Computed values

a-InGaZnO4 model prepared by cooling at 270 K/ps, O atom (bonded to 1 Ga and 2 Zn at 1.84 to 1.92 Å), non-defective cell, melt-quench realization 2 by r2SCAN with semicore states (remark: such values missed their lab check; a learned potential made the glass) => C_Q(¹⁷O) 4.94 MHz